Simulation summary

LAK ΔSCF on r2SCAN geometries predicts that an In atom (with a share of the trapped electrons; neighbours O at 2.12, 2.15, 2.28 and 2.56 Å; nearest metal In at 2.97 Å; 4.5 Å from the defect) at interstitial H (charge -1; as a hydroxyl; nearest metals Zn at 2.5 Å, Zn at 2.6 Å, In at 2.7 Å, In at 2.8 Å and In at 2.9 Å) in amorphous In-Zn oxide (In:Zn = 2:1) (remark: not checked against measurements; a learned potential made the glass; metals trap two of the electrons, and in HSE06 such forms are almost never as stable as charge +1; includes a lasting rearrangement of the glass; without the cell's charged background, about 0.2 eV higher per unit of positive charge) has a core-level In 3d binding-energy shift (relative to its element's mean in the defect-free film) of 0.16 eV.
harmonic transition-state theory on RPBE//rev-vdW-DF2 gives the reaction SiH2Cl2* → SiH2Cl* + Cl* on Ni-terminated δ-Ni2Si(100) (axes b < a < c) precovered with 13.4 Si per nm² (1.05 nm² cell) (remark: the surface itself rearranges) a log10 of the backward rate constant in s⁻¹ (300 °C, per site at unit coverages) of -2.8 and a log10 of the reaction probability per collision from the gas (300 °C) of -10.0.
DFT-LDA predicts that cation-codoped polar orthorhombic HfO<sub>2</sub> containing Ba (6.25% of cation sites) and Nb (12.5% of cation sites) (zero stress, single Hf<sub>26</sub>Nb<sub>4</sub>Ba<sub>2</sub>O<sub>64</sub> SQS, homogeneous polarization switching via the tetragonal phase) (remark: the same calculation in r2SCAN+rVV10 missed its lab check; real films switch at far lower fields) has an intrinsic coercive field from the path's steepest slope (forward) of 14.9 MV/cm and an intrinsic coercive field from the path's steepest slope (backward) of 14.7 MV/cm.
r2SCAN+rVV10 gives a gain peak (mostly the symmetric stretch of H bonded to Mo and Si) in the infrared difference spectrum (after less before, reacting groups only, field normal to the surface, 20 cm-1 line width) of the step SiH4 → SiH3* + H* on bare (110)-oriented Mo (1.1 nm² supercell) (remark: not checked against measurements; the product may have lower forms) an infrared intensity gained (per cell, as that of one line of the same height) of 20 km/mol.
HSE06 on r2SCAN geometries predicts that the recoil ejection of F from the surface of HF-modified H-Si(111) (originally one H on each top Si, 1.7 HF/nm² added) (F atom 0.10 Å below the topmost atom, with 1 F-Si bond to the surface, recoil along the outward surface normal, 1.15 nm² cell, 0 K) (remark: the same calculation in r2SCAN missed its lab check on differences between elements' cohesive energies) has a frozen-atom removal energy (to take neutral F far away with every atom frozen) of 6.44 eV.
r2SCAN with semicore states predicts that an O atom (bonded to 3 Ga at 1.84 to 1.99 Å) (the higher in coupling of 2 such) in amorphous gallium zinc oxide with an atomic Ga:Zn ratio of 5:1 (undefected host, quenched structure no. 5) (remark: such values missed their lab check; a learned potential made the glass; the sign means little, as η is near 1) has a quadrupole coupling C_Q of ¹⁷O of 4.23 MHz.
rev-vdW-DF2 gives the decomposition of surface-bound CH<sub>3</sub>CH<sub>2</sub>OH to surface-bound CH<sub>3</sub>CHOH and hydrogen adatom on Pt(111) (remark: this method missed its lab check) an activation barrier from the adsorbed reactant of 0.58 eV and an energy of the transition state relative to the gas-phase reactant of -0.10 eV.
rev-vdW-DF2 gives subsurface interstitial O under the Si-terminated hexagonal MoSi<sub>2</sub>(10-11) surface (weakest-bound of 7 O_ads per cell (9.8 nm⁻²) taken to its lowest-energy O_sub site ≤ 2.15 Å deep, the rest remaining O_ads) (remark: the layer reconstructs the surface, and other reconstructions may be lower; a whole plane shifted sideways, so it may depend on the slab's size; metastable, as a structure with a displaced host atom lies lower) a height of O above the clean surface's top atoms of 0.23 Å, a distance from O to the nearest Si of 1.69 Å, a distance from O to the nearest Mo of 2.16 Å, a distance from O to the nearest other O of the layer of 2.32 Å and a Bader charge of O of -1.58 e.
optB88-vdW//rev-vdW-DF2 predicts that Zr(CH3)Cp2Cl adsorbed on Al-terminated D023-ZrAl3(110) (remark: the same calculation in rev-vdW-DF2 missed its lab check) has a formation energy (against Zr(s), CH4(g), HCl(g) and H2(g)) of 7.44 eV.
RPBE//rev-vdW-DF2 predicts that the reaction Ti(N(CH3)2)2Cl2* → Ti(CH3NCH2)(N(CH3)2)Cl2* + H* on Si-terminated C54-TiSi2(111) precovered with 8.8 Cl per nm² (1.36 nm² surface supercell) (remark: the barrier may be too high, as the path starts above the reactants' lowest state; the surface itself rearranges; counts from the reactant's rearranged layer; the top may be too high, as its layer is in a higher form than the reactant's; the search may have missed a lower arrangement of the layer; may include a further rebuilding of the surface) has an energy of the transition state relative to the gas-phase reactant of 2.65 eV.
DD-r2SCAN + one-dimensional multiphonon theory with HSE06 coupling gives Cu<sub>La</sub> in A-lanthanum sesquioxide (total magnetic moment 2 μB for q = +2 and 1 μB for q = +1) (remark: it has rearranged away from the named sites; the same atoms are lower as another defect; the host also self-traps holes; from an extrapolated curve; such values missed their lab check badly, and real capture can be far faster) a direct multiphonon capture cross-section at 300 K (hole capture at charge +1) of 7.8e-17 cm².
DD-PBE0 on HSE06 geometries gives S on N's site next to a vacancy of B in BN (F-43m) (charge -1, spin 1/2, about C3v symmetry, nucleus: N with 3 B at 1.49 to 1.51 Å, 2.35 Å from the atom with the most spin, mean of 3 alike) an isotropic ¹⁴N hyperfine coupling a of 24.4 MHz, an axial ¹⁴N hyperfine coupling b (A∥ = a + 2b) of 8.72 MHz, a quadrupole coupling eQVzz/h of ¹⁴N of -2.06 MHz and a net spin on the atom (in its Voronoi cell) of 0.156 electrons.
binary-encounter-Bethe (BEB) theory on G0W0 levels//ωB97X-D3(BJ) gives gaseous GeMe3(StBu) (name: (tert-butanethiolato)trimethylgermane) (remark: not checked against measurements) a total electron-impact ionization cross section at 10 eV of 0.398 Å², a total electron-impact ionization cross section at 12 eV of 1.62 Å², a total electron-impact ionization cross section at 15 eV of 4.80 Å², a total electron-impact ionization cross section at 20 eV of 11.9 Å², a total electron-impact ionization cross section at 30 eV of 21.5 Å² and a total electron-impact ionization cross section at 50 eV of 28.6 Å².
HSE06 ΔSCF on r2SCAN+rVV10 geometries gives a surface O atom (bonded to 2 Zr, and to C of the adsorbate; level with the adsorbate-free surface's top heavy atom) beside intact adsorbed acetone on bare m-ZrO<sub>2</sub>(-111) surface (θ = 0.75 nm⁻²) (remark: its lab check passed, but had no case like this; a bond of the surface opens) a core-level O 1s binding energy (from the vacuum level of the adsorbate-free surface, calibrated to one measured line) of 536.28 eV and a core-level O 1s binding-energy shift (relative to the substrate's own line) of 1.10 eV.
HSE06-D3(BJ)//r2SCAN+rVV10 gives the reaction N-H* + Ti(OEt)4 → N-Ti(OEt)3* + EtOH (first ligand exchange) on β-Si<sub>3</sub>N<sub>4</sub>(0001) with NH<sub>2</sub> at 6.0 × 10¹⁴ cm⁻² and NH at 6.0 × 10¹⁴ cm⁻² (1.50 nm² surface cell) a lowest unoccupied level of the slab (after the step, with any gaseous product gone, relative to vacuum) of -0.85 eV.
HSE06 ΔSCF predicts that an added Cl atom (bonded to 1 Si at 2.00 Å; 5.1 Å into the amorphous SiO2 from the interface) at a Si dangling bond (backed by three O) with added Cl (charge 0; 5.7 Å into the amorphous SiO2 from the interface) in a stack of nitrided SiO<sub>2</sub>/Si(001) (remark: atoms' shifts narrowly missed their lab check; one small model of the interface) has a core-level Cl 2p3/2 binding energy (from the valence band maximum of Si, calibrated to one measured line) of 199.46 eV.
r2SCAN meta-GGA gives an H atom (of a hydroxyl; nearest O at 1.021 and 1.52 Å; its O has Ga at 1.85 Å (which has 4 O), Ga at 1.93 Å (5 O)) at interstitial H (charge +1; as a hydroxyl; nearest metals Ga at 2.3 Å, Ga at 2.3 Å, Ga at 2.5 Å, Ga at 2.5 Å and Ga at 3.1 Å) in amorphous Ga<sub>2</sub>O<sub>3</sub> (remark: such values missed their lab check, which had only other elements; a learned potential made the glass) a quadrupole coupling C_Q of ²H of 0.142 MHz and a field-gradient asymmetry η of 0.11.
optB88-vdW on rev-vdW-DF2 geometries gives an ordered monolayer of the thiol C11H22S (R-SH → RS* + ½ H2, R = undec-10-enyl) on Ta(110) (clean surface) (areal density 5.21 nm⁻², 2-molecule supercell) (remark: not checked against measurements) a reaction energy per molecule (from the uncoated surface and the gas, negative if favourable) of -3.70 eV.
r2SCAN+rVV10 gives perovskite BaTiO3 with 3 La for Ba and 3 Al for Ti in 8 formula units (one quasi-random cell, stress-free, space group Cm, pseudocubic axes a ≤ b ≤ c) (remark: this method missed its lab check; the cell is polar, so this may be a frozen ferroelectric's response) a soft-mode frequency along a of 135 cm-1, a soft-mode frequency along b of 62 cm-1, a soft-mode frequency along c of 62 cm-1, a soft-mode share of the ionic permittivity along a of 0.24, a soft-mode share of the ionic permittivity along b of 0.46 and a soft-mode share of the ionic permittivity along c of 0.46.
G0W0@ωB97X-D3(BJ)//ωB97X-D3(BJ) predicts that gaseous GaH2Cl (name: chlorodihydridogallium) (remark: not checked against measurements) has a binding energy of occupied level 2 (counted from the highest, with levels of like energy grouped) of 11.9 eV, a binding energy of occupied level 3 (counted from the highest, with levels of like energy grouped) of 12.5 eV, a binding energy of occupied level 4 (counted from the highest, with levels of like energy grouped) of 12.7 eV, a binding energy of occupied level 5 (counted from the highest, with levels of like energy grouped) of 16.1 eV, a binding energy of occupied level 6 (counted from the highest, with levels of like energy grouped) of 24.6 eV and a binding energy of occupied level 7 (counted from the highest, with levels of like energy grouped) of 27.3 eV.
HSE06 hybrid DFT gives cation-codoped polar orthorhombic Hf<sub>0.5</sub>Zr<sub>0.5</sub>O<sub>2</sub> containing Sc (9.38% of cation sites) and V (9.38% of cation sites) (mechanically free, single Hf<sub>13</sub>Zr<sub>13</sub>Sc<sub>3</sub>V<sub>3</sub>O<sub>64</sub> SQS, monodomain, long axis as 1, polarization as 3, sign of P taken from the fluorite reference) (remark: not checked against measurements) an elastic constant C44 of 74 GPa, an elastic constant C55 of 38 GPa and an elastic constant C66 of 54 GPa.
HSE06 hybrid DFT gives V<sub>F</sub>–O<sub>F</sub> in α-calcium difluoride (most stable configuration of each charge state) (remark: the supercell may bias an open shell's anisotropy; not checked against measurements) a transition level above the valence band top at a hydrostatic volume change of -1.5% (0/-1) of 8.270 eV, a transition level above the valence band top at a hydrostatic volume change of +1.5% (0/-1) of 8.190 eV, a transition level above the valence band top at -2% biaxial strain in the (001) plane in the most favourable orientation (0/-1) of 8.259 eV, a transition level above the valence band top at +2% biaxial strain in the (001) plane in the most favourable orientation (0/-1) of 8.054 eV, a transition level above the valence band top at -1% strain under uniaxial stress along [110] in the most favourable orientation (0/-1) of 8.234 eV and a transition level above the valence band top at +1% strain under uniaxial stress along [110] in the most favourable orientation (0/-1) of 8.206 eV.
HSE06 on r2SCAN geometries gives an In atom (bonded to 4 O; to 5 O without the defect; 3.33 Å from the defect) at interstitial H (charge -1; as a hydroxyl; nearest metals In at 2.5 Å, In at 2.7 Å, In at 2.8 Å, In at 3.2 Å and In at 3.3 Å) in amorphous In-Ga-Zn oxide (In:Ga:Zn = 4:1:1) (remark: such values missed their lab check, which had only other elements; a learned potential made the glass; metals trap two of the electrons, and in HSE06 such forms are almost never as stable as charge +1; includes a lasting rearrangement of the glass) a quadrupole coupling C_Q of ¹¹⁵In of -270 MHz.
r2SCAN meta-GGA gives W on Ta's site in Ta4N5 (I4/m) (remark: not checked against measurements) a solution energy (against bulk W and bulk Ta) of 2.21 eV.
r2SCAN meta-GGA predicts that Al on Y's site next to F on O's site in cubic Y2O3 (Ia-3) (charge 0, C1 symmetry, local vibrational mode: the highest of 2, mainly a stretch of O-Al) (remark: may lie within the host's longitudinal optical band) has a share of the mode's kinetic energy (on an O 1.82 Å from the defect's Al) of 0.35, a share of the mode's kinetic energy (on the defect's Al) of 0.18, a share of the mode's kinetic energy (on a nearby O, the higher in share of 2 such) of 0.15 and a share of the mode's kinetic energy (on a nearby O, the lower in share of 2 such) of 0.03.
harmonic transition-state theory on r2SCAN+rVV10//rev-vdW-DF2 predicts that the reaction Rh(hfac)(CO)2* → Rh(CO)2* + hfac* on Rh(211) precovered with 4.5 Si per nm² (1.78 nm² cell, hfac: hexafluoroacetylacetonate) (remark: the same calculation in rev-vdW-DF2 missed its lab check on clean surfaces' barriers; DFT didn't follow the whole path; the slab's lower magnetic state isn't used; may be too fast, as any rise to the separated fragments isn't counted) has a log10 of the forward rate constant in s⁻¹ (200 °C) of 7.3, a log10 of the forward rate constant in s⁻¹ (300 °C) of 8.2, a log10 of the forward rate constant in s⁻¹ (400 °C) of 8.9 and a log10 of the reaction probability per collision from the gas (300 °C) of 0.0.
DD-PBE0 on HSE06 geometries gives W<sub>Hf</sub>–Mg<sub>Hf</sub> in ordered Hf<sub>0.5</sub>Zr<sub>0.5</sub>O<sub>2</sub> (Pc) (polar orthorhombic phase, Hf and Zr in alternate (001) planes, charge -1, spin 1/2, about C1 symmetry, nucleus: W with 7 O at 1.92 to 2.27 Å, part of the defect and with the most spin) (remark: transition-metal guests' couplings missed their lab check; the orbital term is left out, and may be large; the isotropic part lacks core polarization) an axial ¹⁸³W hyperfine coupling b (A∥ = a + 2b) of -35.7 MHz.
r2SCAN with HSE06 band edges gives K on Y's site in YAG (Y3Al5O12) (Ia-3d) (remark: a further charge may be stable) a highest stable charge of 0.00 e and a lowest stable charge of -2 e.
ωB97M-V/SMD//B3LYP-D4 predicts that the Al(OH)<sub>2</sub>(H<sub>2</sub>O)-AsH<sub>2</sub> cluster model of AlAs at the second transition state of aluminum–arsenic bond scission by OH⁻ in aqueous medium (3 further explicit waters, etchant at 1 mol/L, hydrolysis; at this point: H transfer) has an intrinsic atomic orbital charge on the central Al of 1.53 e and an intrinsic atomic orbital charge on the leaving As of -0.46 e.
rev-vdW-DF2 predicts that the band of the O-H stretch of hydrogen-bonded OH bonded to two Al and Hf (the higher in wavenumber of 2 such; one mode per cell) at the reacting site after the step O-H* + Hf(OMe)4 → O-Hf(OMe)3* + MeOH on hydroxylated alpha-Al<sub>2</sub>O<sub>3</sub> (0001) carrying 15.3 × 10¹⁴ bridging OH/cm² (1.4 nm² supercell) (remark: such values missed their lab check in r2SCAN+rVV10; the product may have lower forms) has a harmonic wavenumber of 3583 cm-1.
HSE06-D3//r2SCAN+rVV10 predicts that GaMe3 adsorbed on GaN(0001), with three F for every four top Ga atoms (coverage 0.95 per nm², reacted: split into GaC2H6 (on F and Ga) and CH3 (on Ga), 1 Ga-C bond opened) (remark: not checked against measurements; the slab has an unscreened polarization field; other products may be lower) has a reactive adsorption energy from the gas (negative if exothermic) of -3.56 eV.
r2SCAN with half a core hole predicts that an O atom (neighbours Ga at 1.81 Å (which has 4 O), Ga at 1.82 Å (4 O)) in amorphous indium gallium oxide with an atomic In:Ga ratio of 1:5 (defect-free, melt-quenched sample 8, broadened by 1 eV, energy scale aligned to the experimental peak of ZnO) (remark: such values missed their lab check; a learned potential made the glass) has an onset of the O K-edge absorption (where the cross-section reaches 0.25 Mb) of 532.02 eV, a centroid of the O K-edge absorption (over 528 to 548 eV) of 539.28 eV, a peak energy of the O K-edge absorption (1st of 4 peaks) of 534.2 eV, a peak energy of the O K-edge absorption (2nd of 4 peaks) of 536.3 eV, a peak energy of the O K-edge absorption (3rd of 4 peaks) of 541.0 eV and a peak energy of the O K-edge absorption (4th of 4 peaks) of 544.2 eV.